Calculated properties

In experiments on SZn (P63mc), the band gap is 3.85 eV (4H). With HSE06, we obtain for 4H-SZn (starting from P63mc structure 2) a calculated smallest direct gap of 3.508 eV.
Calculations on Ge4S3Se5 in C2 (-1% (001) biaxial strain) with LDA yield an electron effective mass of 0.45 electron masses.
With PBEsol, we obtain for Hf2LaO7Y in Imma a longest distance from O to its first shell of neighbours of 2.355 Å.
Calculations on BiGaNi2 in Pmc21 with r2SCAN+rVV10 yield a calculated band gap of 0.00 eV.